[GGA-PBEsol] Fe₃CoPd₄Ni₄ [Pmm2], (001) plane strained biaxially by +1.6%: length of lattice vector a = 3.681 angstrom, b lattice parameter = 3.690 angstrom, unit cell dimension c = 10.90 angstrom, mass density = 9.951 g/cm^3, average nearest-neighbor distance = 2.555 angstrom, shortest Co–neighbor distance in the first coordination shell = 2.544 angstrom
[mBJ] Si₂GeO₆ [C2]: electron effective mass = 0.64 m₀
[GFN1-xTB (tight binding)] fluorite-type CoSi2 [Fm-3m], -4.5% biaxial strain in the (001) plane: lowest zone-center optical phonon frequency (negative if imaginary) = 264.1 1/cm
[PBE0@PBE] HfSSe [P-3m1]: theoretical energy band gap = 2.05 eV
[GGA-PBE] cubic SrRuO3 [Pm-3m], at 12 GPa (remark: not the ground state): length of lattice vector a = 3.886 angstrom, mass density = 6.696 g/cm^3, average nearest-neighbor distance = 2.104 angstrom, shortest Sr–neighbor distance in the first coordination shell = 2.748 angstrom, longest Sr–X distance (X = first-shell neighbor) = 2.748 angstrom, volume change = -6.341 % [lab value: SrRuO3 (orthorhombic perovskite, Pnma) at ambient pressure: density 6518 kg/m³]
[GGA-PBE] CdZnSn₂O₆ [R3], sheared by +1.12% between the [11̄00] and [0001] axes: elastic strain energy = 0.108 meV/atom, shearing stress (τ) = 0.241 GPa
[MACE-MPA-0+D3(BJ) (machine-learned potential)] YAlO₃ [R3̄]: elastic constant C44 = 75.91 GPa, Poisson's ratio νH in the Hill approximation = 0.322, aggregate compressional wave velocity VP = 7.544 km/s, aggregate shear-wave velocity VS = 3.867 km/s, Debye temperature from elastic constants = 574.0 K [lab value: YAlO3 (perovskite structure, Pnma): longitudinal speed of sound 8.12 km/s (polycrystal), transverse speed of sound 4.57 km/s (polycrystal)]
[PET-OMat-S (machine-learned potential)] ScAlN₂ [P4/mmm], +2% (110) biaxial strain, out-of-plane dimension fixed: elastic strain energy = 11.87 meV/atom, ⟨σ∥⟩ (tension positive) = 8.919 GPa